Simulation summary

## cubic InAgIrMg(110) slab [F-43m], film thickness 6.8 Å
HSE06 hybrid DFT results
remark: doubtful: it includes the strain energy of another functional's geometry
surface energy: 1.08 J/m²

## orthorhombic ordered In0.8Ga0.2N(100) slab [Imm2], film thickness 3.4 Å
r2SCAN meta-GGA results
surface energy: 1.28 J/m²

## orthorhombic In2PdZr(110) slab [Cmcm], film thickness 8.1 Å
DFT (PBEsol) results
surface energy: 1.59 J/m²

## tetragonal AlGaBa(100) slab [P4/nmm], film thickness 4.4 Å
DFT (PBEsol) results
surface energy: 0.77 J/m²

## hexagonal CoFe2(11-20) slab [P-6m2], film thickness 6.1 Å
PET-OMat-S (machine-learned potential) results
surface energy: 2.37 J/m²

## monoclinic WCaBa2O6(010) slab [C2/m], film thickness 11.8 Å
DFT (PBEsol) results
surface energy: 0.97 J/m²

## Sc3SiSe2 [Immm], (100) surface, 7.6 Å film
r2SCAN meta-GGA results
surface energy: 1.25 J/m²

## Ru2Rh3Pt4 [C2/m], (001) surface, 11.6 Å film
optB88-vdW results
remark: doubtful: it includes the strain energy of another functional's geometry
surface energy: 2.15 J/m²

## hexagonal InPdSr(10-10) slab [P-62m], film thickness 13.0 Å
r2SCAN meta-GGA results
surface energy: 0.80 J/m²

## hexagonal Co3VZr2(10-10) slab [P63/mmc], film thickness 4.3 Å
SevenNet-l3i5 (machine-learned potential) results
surface energy: 2.16 J/m²

## tetragonal RuWV(100) slab [P4/nmm], film thickness 4.5 Å
LDA+SOC results
remark: doubtful: it includes the strain energy of another functional's geometry
surface energy: 3.55 J/m²

## rhombohedral Al3CuNi(11-20) slab [R3m], film thickness 8.3 Å
EAM (force field) results
surface energy: 1.33 J/m²

## orthorhombic NiGdO3(100) slab, film thickness 10.9 Å
DFT (PBEsol) results
surface energy: 1.26 J/m²

## KAlS2 [C2/c], (001) surface, 5.1 Å film
DFT-LDA results
remark: doubtful: it includes the strain energy of another functional's geometry
surface energy: 0.39 J/m²

## Ti2CSb [P63/mmc], (10-10) surface, 11.1 Å film
r2SCAN meta-GGA results
surface energy: 2.16 J/m²

## orthorhombic PbSbO2I(100) slab [Cmcm], film thickness 8.6 Å
r2SCAN meta-GGA results
surface energy: 0.46 J/m²

## K2NiF4-type CoK2F4(001) slab, film thickness 19.6 Å
r2SCAN meta-GGA results
surface energy: 0.23 J/m²

## Rh4InSe8 [F-43m], (001) surface, 5.3 Å film
MACE-MPA-0 (machine-learned potential) results
surface energy: 0.39 J/m²

## pyrite-type MgO2(110) slab, film thickness 3.4 Å
r2SCAN+D3(BJ)-ATM results
surface energy: 1.69 J/m²

## CdF2 [P42/mnm], (110) surface, 18.1 Å film
r2SCAN+SOC results
surface energy: 0.52 J/m²

## monoclinic Sn5PbSe6(010) slab [C2/m], film thickness 12.7 Å
MACE-MPA-0 (machine-learned potential) results
surface energy: 0.19 J/m²

## PbCdSn2Te4 [C2/m], (010) surface, 8.8 Å film
DFT (PBEsol) results
surface energy: 0.29 J/m²

## BaZrN2 [P4/nmm], (100) surface, 4.1 Å film
DFT (PBEsol) results
surface energy: 0.86 J/m²

## Ca4SnP [P4/mmm], (101) surface, 12.3 Å film
HISS+SOC results
remark: doubtful: it includes the strain energy of another functional's geometry
surface energy: 0.50 J/m²